Formula; Case; Method; Remark; Transition level above valence band of In0.5Ga0.5As (+3/+1) [eV]; Transition level above valence band of In0.5Ga0.5As (+2/+1) [eV]; Transition level above valence band of In0.5Ga0.5As (+1/0) [eV]
V_As near the Al₂O₃/As-terminated In₀.₅Ga₀.₅As(001) interface; 9.7 Å into the In0.5Ga0.5As from interface 1, the upper As-terminated (001) face of In0.5Ga0.5As against Al2O3, at a site bonded to 2 Ga + 2 In; HISS; "one site in one model; one charge is only metastable; the same calculation in HSE06 missed its lab check"; -0.14; -0.42; 0.97